Relaxed structures from a DFT study of interstitial Ru at the 90° Shockley partial in Si (Fd-3m)

They can include metastable forms and reference structures, such as a clean host or a free molecule. Learned potentials proposed many of the starting structures, and made any amorphous part.

The defect in the dipole's cell (RuSi576, charge -2, net moment 0.1 μB), relaxed in r2SCAN:
577
Lattice="18.8602 -18.9094 0.0129 21.0645 18.9094 -0.0214 0 0 15.3992" pbc="T T T"
Si 21.796 -15.364 0.033
Si 21.712 -13.006 0.024
Si 17.272 -12.222 0.025
Si 23.901 -12.169 0.019
Si 17.252 -9.857 0.017
Si 23.886 -9.826 0.013
Si 19.477 -9.064 0.017
Si 19.519 -6.703 0.017
Si 26.121 -6.7 0
Si 8.263 -5.883 0.005
Si 15.07 -5.913 0.01
Si 21.747 -5.905 0.014
Si 28.334 -5.938 0.015
Si 28.379 -3.598 0.012
Si 8.192 -3.509 0
Si 15.175 -3.547 0.011
Si 21.86 -3.546 0.017
Si 3.679 -2.752 0.025
Si 17.448 -2.769 0.014
Si 24.096 -2.747 0.009
Si 17.756 -0.421 0.027
Si 19.998 0.385 0.021
Si 20.258 2.735 0.008
Si 7.336 2.793 0.009
Si 13.743 2.886 0.02
Si 22.498 3.54 0.005
Si 15.951 3.593 0.008
Si 16.013 5.929 0.002
Si 22.612 5.898 0
Si 18.225 6.693 -0.009
Si 24.849 6.687 -0.002
Si 11.638 9.072 -0.012
Si 24.889 9.052 -0.004
Si 13.855 9.803 -0.003
Si 20.456 9.844 -0.011
Si 27.121 9.843 -0.003
Si 13.844 12.129 0.006
Si 20.427 12.198 -0.016
Si 27.104 12.214 -0.006
Si 22.631 13 -0.008
Si 22.537 15.358 -0.005
Si 19.601 -16.171 0.051
Si 30.593 -2.894 0.082
Si 3.298 -0.401 0.112
Si 0.999 0.373 0.092
Si 7.633 0.43 0.083
Si 13.348 0.602 0.268
Si 31.124 -0.637 0.433
Si 11.137 0.614 1.262
Si 33.286 -0.645 1.498
Si 11.726 -3.436 1.808
Si 10.575 2.866 1.762
Si 32.605 3.432 1.831
Si 16.222 -16.198 1.873
Si 25.017 -12.955 1.927
Si 13.873 -12.31 1.941
Si 20.589 -12.225 1.946
Si 13.884 -9.906 1.936
Si 20.581 -9.864 1.94
Si 27.185 -9.807 1.909
Si 16.119 -9.091 1.946
Si 29.399 -9.073 1.928
Si 9.423 -9.042 1.93
Si 22.793 -9.046 1.94
Si 16.165 -6.711 1.947
Si 22.839 -6.692 1.939
Si 29.405 -6.747 1.936
Si 9.435 -6.64 1.925
Si 18.411 -5.922 1.943
Si 25.058 -5.895 1.93
Si 11.688 -5.836 1.869
Si 18.529 -3.557 1.949
Si 4.836 -3.531 1.949
Si 25.163 -3.541 1.937
Si 33.794 -2.906 1.866
Si 20.782 -2.756 1.943
Si 27.386 -2.76 1.948
Si 14.06 -2.714 1.912
Si 21.088 -0.408 1.942
Si 27.653 -0.41 1.917
Si 23.377 0.388 1.913
Si 37.55 0.36 1.893
Si 16.967 2.743 1.936
Si 23.61 2.742 1.918
Si 30.3 2.7 1.929
Si 4.066 2.759 1.941
Si 19.191 3.537 1.931
Si 25.884 3.505 1.9
Si 6.218 3.61 1.911
Si 12.709 3.725 1.922
Si 32.675 5.823 1.874
Si 19.296 5.891 1.92
Si 25.972 5.88 1.91
Si 12.731 6.034 1.927
Si 14.948 6.73 1.927
Si 21.517 6.694 1.922
Si 28.224 6.658 1.922
Si 8.334 6.776 1.865
Si 28.254 9.047 1.917
Si 14.956 9.057 1.928
Si 21.556 9.053 1.917
Si 17.164 9.815 1.899
Si 23.778 9.85 1.917
Si 17.142 12.148 1.874
Si 23.757 12.213 1.917
Si 19.318 12.982 1.907
Si 25.98 13.013 1.921
Si 19.227 15.334 1.901
Si 21.405 16.14 1.923
Si 18.444 -15.411 1.975
Si 18.376 -13.044 1.955
Si 31.621 -6.051 1.965
Si 31.64 -3.742 1.979
Si 7.061 -2.705 1.957
Si 14.533 -0.386 2.011
Si 4.469 0.412 2.01
Si 16.749 0.389 1.965
Si 20.956 18.48 2.002
Si 6.786 -0.339 2.112
Si 29.861 0.37 2.097
Ru 35.594 1.282 3.004
Si 11.238 -0.347 3.467
Si 33.093 0.318 3.649
Si 33.639 2.598 3.749
Si 9.464 3.686 3.696
Si 12.766 -9.054 3.843
Si 26.107 -9.023 3.841
Si 12.791 -6.653 3.823
Si 34.908 -3.687 3.79
Si 10.664 -2.655 3.754
Si 13.685 2.775 3.827
Si 22.51 3.541 3.842
Si 22.621 5.903 3.841
Si 9.446 6.012 3.764
Si 31.578 6.632 3.83
Si 18.209 6.676 3.844
Si 24.862 6.693 3.835
Si 11.639 6.775 3.848
Si 18.243 9.024 3.833
Si 24.905 9.066 3.837
Si 20.448 9.832 3.841
Si 27.142 9.869 3.841
Si 20.421 12.186 3.836
Si 27.146 12.258 3.84
Si 16.06 12.9 3.799
Si 22.627 12.98 3.842
Si 22.529 15.333 3.844
Si 18.18 16.145 3.847
Si 19.628 -16.162 3.889
Si 21.816 -15.346 3.875
Si 14.98 -13.205 3.863
Si 21.727 -12.991 3.865
Si 17.21 -12.307 3.873
Si 23.922 -12.179 3.86
Si 10.535 -9.877 3.853
Si 17.227 -9.92 3.864
Si 23.904 -9.827 3.858
Si 19.458 -9.096 3.862
Si 19.514 -6.728 3.861
Si 26.142 -6.679 3.854
Si 15.05 -5.889 3.864
Si 21.743 -5.909 3.861
Si 28.358 -5.917 3.86
Si 8.323 -5.803 3.859
Si 21.869 -3.551 3.863
Si 28.443 -3.57 3.869
Si 15.13 -3.512 3.872
Si 8.315 -3.388 3.854
Si 3.66 -2.766 3.867
Si 17.42 -2.758 3.868
Si 30.655 -2.816 3.893
Si 24.105 -2.741 3.863
Si 3.323 -0.408 3.875
Si 17.725 -0.409 3.922
Si 24.408 -0.393 3.879
Si 1.082 0.389 3.871
Si 13.435 0.416 3.903
Si 19.99 0.388 3.874
Si 26.676 0.391 3.892
Si 20.268 2.739 3.852
Si 26.954 2.741 3.864
Si 7.292 2.895 3.861
Si 36.221 3.292 3.942
Si 15.902 3.543 3.855
Si 29.247 3.486 3.899
Si 15.993 5.895 3.851
Si 29.32 5.863 3.87
Si 11.641 9.096 3.85
Si 13.861 9.813 3.861
Si 13.862 12.136 3.876
Si 30.898 -0.47 4.025
Si 7.703 0.604 4.127
Si 36.542 -0.47 4.22
Si 9.909 0.606 5.125
Si 34.416 -0.639 5.314
Si 10.443 2.852 5.627
Si 11.714 -3.445 5.738
Si 33.876 -2.886 5.718
Si 8.355 6.763 5.712
Si 17.142 12.14 5.743
Si 18.564 -15.352 5.844
Si 18.411 -13.004 5.794
Si 25.021 -12.936 5.796
Si 13.878 -12.297 5.767
Si 20.619 -12.201 5.791
Si 13.884 -9.899 5.761
Si 20.594 -9.845 5.786
Si 27.204 -9.808 5.755
Si 16.12 -9.093 5.779
Si 9.419 -9.047 5.777
Si 22.805 -9.034 5.78
Si 29.411 -9.034 5.78
Si 16.167 -6.719 5.776
Si 22.846 -6.681 5.783
Si 29.434 -6.702 5.786
Si 9.432 -6.648 5.78
Si 31.646 -5.952 5.807
Si 18.411 -5.93 5.78
Si 25.066 -5.879 5.777
Si 11.68 -5.843 5.759
Si 18.529 -3.569 5.779
Si 31.677 -3.612 5.828
Si 4.826 -3.548 5.782
Si 25.179 -3.526 5.786
Si 20.777 -2.76 5.779
Si 7.034 -2.705 5.772
Si 14.021 -2.708 5.819
Si 27.413 -2.749 5.799
Si 21.061 -0.411 5.785
Si 27.781 -0.408 5.844
Si 4.315 0.407 5.83
Si 16.591 0.395 5.846
Si 23.291 0.408 5.772
Si 16.955 2.736 5.781
Si 4.075 2.774 5.789
Si 23.58 2.757 5.778
Si 32.689 3.41 5.76
Si 19.186 3.529 5.773
Si 25.838 3.549 5.778
Si 6.232 3.635 5.803
Si 12.658 3.58 5.753
Si 32.694 5.81 5.765
Si 12.701 5.927 5.757
Si 19.295 5.887 5.769
Si 25.952 5.91 5.773
Si 14.916 6.688 5.775
Si 21.519 6.685 5.767
Si 28.203 6.682 5.788
Si 14.942 9.028 5.782
Si 21.556 9.044 5.765
Si 28.246 9.061 5.774
Si 17.154 9.802 5.76
Si 23.78 9.835 5.766
Si 23.756 12.198 5.765
Si 19.33 12.966 5.772
Si 25.975 12.998 5.766
Si 19.25 15.316 5.77
Si 21.437 16.124 5.787
Si 21.226 18.488 5.834
Si 16.395 -16.186 5.881
Si 6.527 -0.371 5.886
Si 14.27 -0.346 5.948
Si 37.888 0.383 5.902
Si 30.371 2.68 5.854
Si 30.107 0.325 6.094
Si 9.816 -0.373 7.311
Si 34.566 0.35 7.443
Si 10.416 -2.682 7.595
Si 33.992 2.665 7.624
Si 9.463 3.679 7.587
Si 9.439 6.004 7.639
Si 21.858 -15.344 7.743
Si 15.048 -13.025 7.703
Si 21.737 -12.988 7.717
Si 17.273 -12.222 7.715
Si 23.92 -12.154 7.713
Si 10.531 -9.87 7.705
Si 17.249 -9.858 7.71
Si 23.899 -9.812 7.707
Si 12.771 -9.076 7.685
Si 19.477 -9.064 7.71
Si 26.106 -9.028 7.681
Si 12.81 -6.688 7.668
Si 19.515 -6.705 7.709
Si 26.136 -6.688 7.696
Si 8.262 -5.88 7.704
Si 15.064 -5.916 7.702
Si 21.743 -5.904 7.706
Si 28.35 -5.931 7.712
Si 34.877 -3.686 7.667
Si 28.411 -3.592 7.73
Si 8.193 -3.507 7.698
Si 15.169 -3.549 7.703
Si 21.852 -3.549 7.706
Si 3.7 -2.758 7.73
Si 17.44 -2.772 7.703
Si 24.084 -2.744 7.701
Si 17.742 -0.423 7.711
Si 24.332 -0.393 7.699
Si 19.975 0.389 7.695
Si 26.576 0.401 7.674
Si 20.253 2.737 7.703
Si 26.928 2.745 7.709
Si 7.338 2.795 7.705
Si 13.741 2.885 7.715
Si 22.493 3.545 7.705
Si 36.21 3.522 7.706
Si 15.952 3.592 7.703
Si 16.014 5.928 7.7
Si 22.61 5.902 7.699
Si 29.309 5.867 7.722
Si 31.566 6.64 7.683
Si 11.644 6.746 7.675
Si 18.226 6.697 7.695
Si 24.847 6.69 7.704
Si 18.253 9.042 7.692
Si 11.645 9.072 7.678
Si 24.888 9.053 7.698
Si 13.853 9.828 7.703
Si 20.462 9.834 7.694
Si 27.121 9.839 7.704
Si 13.846 12.164 7.723
Si 20.438 12.185 7.695
Si 27.105 12.212 7.696
Si 16.056 12.902 7.676
Si 22.645 12.985 7.699
Si 22.562 15.34 7.708
Si 18.151 16.126 7.695
Si 19.685 -16.154 7.758
Si 30.623 -2.871 7.793
Si 3.406 -0.396 7.821
Si 36.783 -0.414 7.76
Si 1.168 0.399 7.8
Si 7.632 0.431 7.777
Si 29.221 3.49 7.75
Si 13.35 0.602 7.964
Si 31.032 -0.601 8.195
Si 11.136 0.614 8.96
Si 33.304 -0.596 9.154
Si 11.725 -3.432 9.504
Si 33.75 -2.876 9.548
Si 10.575 2.866 9.461
Si 16.31 -16.157 9.647
Si 18.411 -12.998 9.64
Si 25.023 -12.953 9.626
Si 13.877 -12.271 9.621
Si 20.62 -12.203 9.639
Si 13.88 -9.878 9.62
Si 20.59 -9.848 9.633
Si 27.187 -9.811 9.603
Si 16.121 -9.079 9.636
Si 29.408 -9.091 9.618
Si 9.42 -9.036 9.63
Si 22.799 -9.042 9.634
Si 29.41 -6.771 9.623
Si 16.162 -6.703 9.639
Si 22.831 -6.692 9.631
Si 9.434 -6.635 9.625
Si 18.408 -5.92 9.636
Si 25.048 -5.905 9.621
Si 11.687 -5.831 9.562
Si 18.516 -3.558 9.64
Si 25.138 -3.552 9.625
Si 20.763 -2.759 9.632
Si 27.354 -2.776 9.643
Si 14.06 -2.714 9.608
Si 21.004 -0.406 9.639
Si 27.547 -0.412 9.616
Si 23.244 0.406 9.618
Si 16.964 2.74 9.632
Si 23.577 2.751 9.635
Si 32.711 3.357 9.561
Si 19.186 3.534 9.63
Si 25.849 3.533 9.646
Si 6.24 3.615 9.618
Si 12.71 3.725 9.62
Si 32.699 5.782 9.584
Si 19.295 5.888 9.622
Si 25.957 5.898 9.633
Si 12.731 6.035 9.624
Si 14.948 6.73 9.624
Si 21.516 6.69 9.625
Si 8.34 6.775 9.562
Si 21.559 9.046 9.622
Si 14.956 9.059 9.625
Si 28.252 9.051 9.634
Si 17.162 9.825 9.621
Si 23.779 9.847 9.623
Si 17.138 12.163 9.616
Si 23.765 12.208 9.626
Si 19.326 12.974 9.617
Si 25.986 13.013 9.625
Si 19.239 15.324 9.614
Si 21.419 16.136 9.626
Si 18.517 -15.354 9.655
Si 31.607 -6.01 9.685
Si 31.588 -3.686 9.733
Si 4.849 -3.533 9.656
Si 7.071 -2.703 9.661
Si 14.533 -0.385 9.709
Si 4.519 0.42 9.735
Si 16.75 0.386 9.662
Si 37.749 0.403 9.678
Si 30.344 2.643 9.675
Si 4.096 2.763 9.656
Si 28.214 6.662 9.657
Si 21.115 18.496 9.661
Si 6.818 -0.336 9.825
Si 29.767 0.328 9.934
Si 11.237 -0.345 11.17
Si 34.241 0.325 11.23
Si 9.472 3.684 11.402
Si 15.044 -13.02 11.546
Si 10.538 -9.874 11.543
Si 26.084 -9.067 11.537
Si 12.766 -9.034 11.534
Si 26.09 -6.738 11.546
Si 12.79 -6.639 11.518
Si 28.306 -6.035 11.541
Si 28.326 -3.727 11.547
Si 34.811 -3.594 11.519
Si 24.067 -2.758 11.548
Si 10.668 -2.654 11.456
Si 24.274 -0.403 11.546
Si 36.555 -0.428 11.472
Si 26.488 0.378 11.521
Si 33.965 2.689 11.466
Si 13.684 2.776 11.528
Si 36.19 3.523 11.521
Si 15.992 5.89 11.547
Si 22.614 5.906 11.55
Si 9.445 6.01 11.466
Si 31.59 6.63 11.519
Si 18.209 6.669 11.547
Si 24.85 6.705 11.55
Si 11.64 6.771 11.548
Si 18.244 9.017 11.54
Si 24.903 9.074 11.547
Si 20.449 9.826 11.544
Si 27.139 9.88 11.548
Si 20.426 12.18 11.54
Si 27.148 12.266 11.547
Si 16.022 12.964 11.524
Si 22.629 12.983 11.545
Si 22.535 15.339 11.548
Si 18.114 16.139 11.518
Si 19.637 -16.151 11.587
Si 21.825 -15.346 11.581
Si 21.724 -12.996 11.567
Si 17.272 -12.228 11.562
Si 23.917 -12.194 11.561
Si 17.251 -9.863 11.558
Si 23.883 -9.851 11.556
Si 19.477 -9.071 11.559
Si 19.515 -6.711 11.558
Si 15.052 -5.884 11.563
Si 21.739 -5.91 11.556
Si 8.325 -5.797 11.56
Si 21.843 -3.555 11.554
Si 15.13 -3.509 11.572
Si 8.319 -3.385 11.559
Si 3.667 -2.763 11.57
Si 17.42 -2.758 11.57
Si 3.349 -0.403 11.591
Si 17.71 -0.409 11.633
Si 1.119 0.402 11.582
Si 13.437 0.416 11.604
Si 19.967 0.387 11.595
Si 20.252 2.736 11.557
Si 26.957 2.709 11.57
Si 7.3 2.895 11.571
Si 29.295 3.428 11.631
Si 15.902 3.538 11.553
Si 22.488 3.546 11.554
Si 29.336 5.829 11.586
Si 11.638 9.091 11.55
Si 13.86 9.807 11.556
Si 13.85 12.13 11.573
Si 30.467 -2.876 11.664
Si 7.706 0.605 11.845
Si 29.889 -0.624 12.134
Si 9.911 0.605 12.836
Si 27.704 -0.605 13.24
Si 33.432 -0.407 13.293
Si 10.448 2.852 13.334
Si 11.718 -3.444 13.442
Si 33.708 -2.78 13.428
Si 37.675 0.388 13.378
Si 32.831 3.506 13.426
Si 32.761 5.881 13.438
Si 8.346 6.749 13.416
Si 17.126 12.153 13.434
Si 19.223 15.33 13.444
Si 16.269 -16.163 13.469
Si 18.485 -15.373 13.509
Si 18.394 -13.013 13.496
Si 25.01 -12.946 13.502
Si 13.915 -12.201 13.462
Si 20.604 -12.219 13.494
Si 20.577 -9.862 13.489
Si 13.9 -9.833 13.458
Si 27.188 -9.826 13.459
Si 16.141 -9.063 13.483
Si 22.785 -9.063 13.482
Si 29.396 -9.063 13.485
Si 9.422 -9.041 13.469
Si 16.178 -6.697 13.48
Si 22.813 -6.715 13.483
Si 29.398 -6.74 13.488
Si 9.435 -6.644 13.477
Si 31.609 -6.012 13.502
Si 18.422 -5.918 13.485
Si 25.024 -5.939 13.474
Si 11.685 -5.843 13.463
Si 31.588 -3.69 13.528
Si 18.533 -3.56 13.485
Si 25.087 -3.601 13.477
Si 4.824 -3.542 13.487
Si 27.298 -2.891 13.457
Si 20.781 -2.759 13.486
Si 7.034 -2.703 13.476
Si 14.024 -2.708 13.523
Si 21.059 -0.411 13.503
Si 23.29 0.403 13.494
Si 16.95 2.736 13.486
Si 30.602 2.689 13.528
Si 4.064 2.77 13.499
Si 23.577 2.752 13.475
Si 19.181 3.524 13.48
Si 25.838 3.539 13.465
Si 6.224 3.628 13.509
Si 12.66 3.581 13.458
Si 12.699 5.928 13.461
Si 19.293 5.879 13.471
Si 25.955 5.903 13.47
Si 14.917 6.68 13.472
Si 21.514 6.686 13.474
Si 28.207 6.682 13.477
Si 14.942 9.017 13.474
Si 21.556 9.044 13.468
Si 28.25 9.063 13.469
Si 17.146 9.809 13.454
Si 23.776 9.843 13.471
Si 23.754 12.205 13.469
Si 19.313 12.976 13.454
Si 25.973 13.006 13.468
Si 21.405 16.144 13.463
Si 21.084 18.504 13.459
Si 6.517 -0.371 13.604
Si 4.299 0.405 13.557
Si 16.591 0.393 13.56
Si 14.27 -0.346 13.654
Si 31.242 0.38 13.712
Si 9.817 -0.376 15.019
Si 34.511 0.4 15.223
Si 34.827 -3.645 15.32
Si 10.416 -2.686 15.299
Si 36.705 -0.437 15.304
Si 26.776 0.343 15.27
Si 26.982 2.709 15.343
Si 9.461 3.679 15.291
Si 9.435 6.003 15.343
Si 15.041 -12.989 15.39
Si 10.536 -9.856 15.393
Si 12.78 -9.073 15.399
Si 26.094 -9.04 15.386
Si 12.816 -6.685 15.377
Si 24.46 -0.405 15.356
Si 33.973 2.723 15.367
Si 29.267 3.465 15.364
Si 36.184 3.571 15.359
Si 29.333 5.855 15.379
Si 11.639 6.746 15.382
Si 31.581 6.663 15.355
Si 18.253 9.036 15.377
Si 16.031 12.928 15.35
Si 18.117 16.116 15.36
